The (110) surface of tetragonal ZnSnP₂ (P4̄m2) (terminated by half a plane of P, with ZnSn beneath) was studied in r²SCAN, where its γ_surf equals 0.88 J/m².

The (112) surface of Ruddlesden–Popper Ba₃Sn₂O₇ (terminated by Ba (out of BaO), with O (out of BaO) and 2 O beneath, from the bulk band edges) was studied in HSE06, where its CBM depth below vacuum equals 1.53 eV.